bixbyite indium(III) oxide, palladium atom occupying an indium lattice site (Pd_In), charge 0, spin 1/2, on the In site with 6 O at a mean 2.18 Å, about Ci symmetry, nucleus: In with 6 O at 2.14 to 2.24 Å, 3.35 Å from the atom with the most spin, mean of 2 alike, the higher in axial coupling's size of 2 such / DFT-HSE06 (remark: rough, as it's sensitive to the k-mesh; the isotropic part lacks core polarization) / principal ¹¹⁵In hyperfine value (smallest in size): -29.9 MHz / principal ¹¹⁵In hyperfine value (middle in size): -32.8 MHz / principal ¹¹⁵In hyperfine value (largest in size): -33.0 MHz